First-principles data

Task: estimate the HISS result for O vacancy near the amorphous HfO2/amorphous InGaZn4O7 interface (5.4 Å into the amorphous HfO2 from interface 1, total charge +2, reaction: H in the O vacancy + H on a nearby anion → the vacancy + H2) (remark: one path at one site in one model; not checked against measurements).
Answer: forward activation energy 1.39 eV, reverse barrier 0.41 eV and reaction energy, ΔE 0.98 eV

Q: What does ωB97M-V/SMD//B3LYP-D4 give for HF2⁻-mediated Y–O bond scission in the Y2O3 model cluster YF2(H2O)-OY(OH)2(H2O) in water (3 additional explicit H₂O, etchant at 1 mol L⁻¹, path starting with binding of the new group at the metal center) (remark: this method missed its lab check; rough, as its top isn't a saddle; the metal has fewer neighbors than in many solids, so may react far more easily than its film; the metal may hold too few waters; ωB97M-V's barriers on metals are below measured ones; forms with a further bridge, which can be much lower, were left out)?
A: The gas-phase ΔE_el part of the activation Gibbs energy at 25 °C is -26.3 kJ mol⁻¹, the continuum solvation correction ΔΔG_solv to the free-energy barrier at 25 °C is 67.9 kJ mol⁻¹, the zero-point energy contribution to the Gibbs free energy of activation at 25 °C is -0.1 kJ mol⁻¹, the thermal enthalpy term ΔH‡_therm of the Gibbs energy of activation at 25 °C is -0.5 kJ mol⁻¹ and the activation entropy term −TΔS‡ at 25 °C is -0.8 kJ mol⁻¹.

Task: estimate the ωB97M(2)//PBE0-D3(BJ) result for the gas-phase reaction Si(nPr)(NMe2)3 → SiH(NMe2)3 + propene (remark: not checked against measurements).
Answer: ΔH^‡(298 K), single step 339.5 kJ mol⁻¹

Q: What does transition-state theory on r²SCAN+rVV10 give for the reaction SiH2Cl2(g) → SiHCl2* + H* (dissociative adsorption) at the two atoms of one dimer (bare Si and bare Si) on clean Ge(001)-(2×1) capped with a single atomic layer of Si (slab model with a 2.56 nm² lateral cell) (remark: this method missed its lab check on barriers)?
A: The decadic logarithm of the rate per available site in 1/s, from the gas phase over the barrier, at 1 Torr and 300 °C is 2.9, the decadic logarithm of the rate per available site in 1/s, from the gas phase over the barrier, at 1 Torr and 400 °C is 2.6, the decadic logarithm of the rate per available site in 1/s, from the gas phase over the barrier, at 1 Torr and 500 °C is 2.5, the log10 of the rate coefficient in s⁻¹ for crossing the barrier out of the adsorbed state at 300 °C is 10.7, the log10 of the rate coefficient in s⁻¹ for crossing the barrier out of the adsorbed state at 400 °C is 10.9 and the log10 of the rate coefficient in s⁻¹ for crossing the barrier out of the adsorbed state at 500 °C is 11.1.

Q: What does rev-vdW-DF2 give for a CHC adsorbate layer on Si-terminated PtSi(011), indexed with b < a < c (slab area 1.58 × 10⁻¹⁴ cm² per cell) (remark: not checked against measurements)?
A: The mean reaction energy per adsorbate for forming the adlayer from CH4(g) and H2(g), at 0.6 nm⁻² is 3.52 eV, the mean reaction energy per adsorbate for forming the adlayer from CH4(g) and H2(g), at 2.5 nm⁻² is 3.52 eV, the mean reaction energy per adsorbate for forming the adlayer from CH4(g) and H2(g), at 5.1 nm⁻² is 3.52 eV and the mean reaction energy per adsorbate for forming the adlayer from CH4(g) and H2(g), at 6.3 nm⁻² is 3.72 eV.

Task: estimate the HSE06 on r²SCAN geometries result for an In atom (bonded to 5 O; 2.52 Å from the defect) at interstitial H (charge -1; as a hydroxyl; nearest metals In at 2.5 Å, Zn at 2.6 Å, Ga at 2.6 Å, In at 2.6 Å and In at 3.0 Å) in amorphous InGaZnO_x (In/Ga/Zn molar ratio 2/1/1) (remark: such values missed their lab check, which had only other elements; a learned potential made the glass; it may ionize in a larger cell; metals trap two of the electrons, and in HSE06 such forms are almost never as stable as charge +1; includes a lasting rearrangement of the glass; the sign means little, as η is near 1).
Answer: ¹¹⁵In quadrupole coupling C_Q (eQV_zz/h) 128 MHz

Task: estimate the LC-ωPBE-D3(BJ)/SMD//B3LYP-D4 result for HF-mediated Al–Sb bond scission in the AlSb model cluster Al(OH)2(H2O)-SbH2 in water (3 additional explicit H₂O, etchant at 1 mol L⁻¹, path starting with binding of the new group at the metal center) (remark: this method missed its lab check; includes the metal's uptake of water; the metal may hold too few waters).
Answer: complexation free energy at 25 °C (reactant complex minus separated reactants) -14.0 kJ mol⁻¹, G_rel of the Al–F bond-forming, H-transfer transition state TS1 (25 °C, zero at separated reactants) 20.7 kJ mol⁻¹, relative Gibbs energy of intermediate 1 (bond intact, new group other than H2O on the metal center, 25 °C, separated reactants = 0) -43.3 kJ mol⁻¹, ΔG‡(TS2) with respect to the separated reactants for Al–Sb bond scission at 25 °C -8.0 kJ mol⁻¹, Gibbs energy of the second intermediate relative to the separated reactants (with the bond broken and a new group other than water on the metal, 25 °C) -21.4 kJ/mol and TS3 free energy referenced to the free reactants (H transfer, 25 °C) -15.8 kJ mol⁻¹

Q: What does CCSD(T)//ωB97X-D3(BJ) give for gaseous BH3(OMe2) (name: (dimethyl ether)trihydridoboron) (remark: not checked against measurements)?
A: The IP_vert is 10.64 eV and the IE_ad is 9.03 eV.